Calculated properties

Within r2SCAN+rVV10, Cs₂Na₂P₂Se₆ (No. 12) is found to have an E(VB) − E(VB−1) of 0.26 eV.

ZrTi₂Rh (No. 71) was studied in r2SCAN, where its free-carrier plasma frequency equals 3.73 eV, its r.m.s. Fermi speed equals 3.39 ×10⁵ m/s, its electrical resistivity times electron MFP equals 12.9 ×10⁻¹⁶ Ω m², its plasma frequency along the direction where it is lowest equals 2.50 eV, its maximum plasma frequency equals 4.72 eV and its best-axis ρλ equals 8.36 ×10⁻¹⁶ Ω m².

Within r2SCAN+U shifted to the HSE06 gap, ZnNiMoO(PO₄)₂ (No. 62) is found to have a refractive index n along [100] at λ = 589 nm of 1.94, a nb(589 nm) of 1.92 and a refractive index n in the crystallographic c direction at λ = 589 nm of 1.96.

Within r2SCAN, Ta₄ZnC₂As (No. 187) is found to have a theoretical band gap with SOC of 0.00 eV.

Within r2SCAN, HfZrTiNiPd₃As₄ (No. 6) is found to have a magnitude of the Zr quadrupole coupling constant of 11.1 MHz, a max. NQR freq. (Zr) of 3.30 MHz, an EFG Vzz (Ti) of -1.64 ×10²¹ V/m², a ηQ(Ti) of 0.40, a magnitude of the Ti quadrupole coupling constant of 9.80 MHz and a max. NQR freq. (Ti) of 2.06 MHz.

Within r2SCAN, La₃InSn₄ (No. 42) (remark: metallic, and in good metals electrons carry most of the heat) is found to have a bulk modulus divided by modulus of rigidity of 1.51, a longitudinal sound velocity of 3.88 km s⁻¹, a shear sound velocity of 2.30 km s⁻¹, a vm of 2.54 km s⁻¹, a Debye temperature TD of 245 K and a minimum lattice thermal conductivity κ_min of 0.49 W/mK.

Ta2CoAs (P21/m) was studied in r2SCAN, where its E_form equals -0.38 eV/atom.

Within r2SCAN, CoNi (No. 129) is found to have an unscreened Drude ħω_p of 7.19 eV, a smallest principal Drude plasma energy ħω_p of 6.90 eV, an energy of the lowest plasmon mode of 11.66 eV, a LSPR quality factor −ε′/ε″ (λ = 633 nm) of 0.50, a solar absorptance of an opaque sample of 27 % and a VLT (10 nm film) of 19 %.

Within r2SCAN+rVV10, Pa₂Br₈F (No. 71) is found to have a D(EF) with spin-orbit interaction of 1.00 per eV per atom.

Within r2SCAN, ordered Mg₀.₈Zn₀.₂Cu (No. 123) is found to have a D(EF) of 0.27 per eV per atom.

Within r2SCAN, CaRuIrGe₂ (No. 119) is found to have a C11 of 229 GPa, a C12 of 84.1 GPa, a C13 of 78.4 GPa, a C33 of 175 GPa, a C44 of 55.4 GPa and a C66 of 94.7 GPa.

KHgUBr₆ (No. 163) was studied in r2SCAN+U, where its shortest U–Br distance equals 2.71 Å, its shortest K–Br distance equals 3.36 Å and its shortest Hg–Br distance equals 3.51 Å.